{"compound": "CuLu₂RbS₃Se", "space_group": "Cmcm", "method": "r²SCAN", "V/N [Å^3/atom]": 23.1}
{"compound": "Sr3Ge4Si2", "space_group": "C2/m", "method": "r²SCAN", "V/N [Å^3/atom]": 25.1}